Computed values

Task: estimate the RPBE result for Co at the Σ17 (410)[001] symmetric-tilt GB of fcc Cu (solute coverage 1.26 atoms/nm²) (remark: the same calculation in r2SCAN missed its lab check; the functionals disagree on the sign).
Answer: segregation energy from its most stable site in bulk Cu (negative if bound) (most stable site) 0.07 eV